Simulation summary

[r²SCAN] LaPd8P2 [C2/m]: L* value = 79, CIELAB a* = 4, color parameter b* = 2, chroma (C*ab) = 4
[r²SCAN] Ti3Pt4In [Pmma]: In 5p orbital occupancy per atom = 2.5, band center ε_5p − EF of occupied In states = -4.19 eV
[r²SCAN + spin-orbit coupling] Rb2CuMnSe4 [Fddd]: magnetic anisotropy constant K = 0.095 MJ/m³, magnetocrystalline anisotropy energy = 0.13 meV per magnetic atom, magnetization due to electron spin = 0.10 T
[r²SCAN+rVV10] Cs2Rb3CuSb2 [R-3m]: Sb 5s orbital occupancy per atom = 1.8, Sb 5s-band center vs. VBM (occupied states) = -7.78 eV, Sb 5p orbital occupancy per atom = 4.7, Sb 5p-band center vs. VBM (occupied states) = -0.80 eV